Simulation summary

luzonite-type In$_{0.25}$Ga$_{0.75}$N, tin substitutional on indium, reservoirs: phases into which the host would decompose | r²SCAN with HSE06 band edges (remark: further charges may be stable) | formation energy for E$_{F}$ in the middle of the band gap -0.56 eV